compound  case  method  piezoelectrically stiffened longitudinal sound velocity along the c axis [km/s]
w-Al₀.₆₇Sc₀.₃₃N with 6.25% Si and 2.08% compensating vacancies on the cation sublattice  0 GPa, Al₂₈Sc₁₆Si₃N₄₈ quasirandom supercell, single configuration  r²SCAN+rVV10  8.67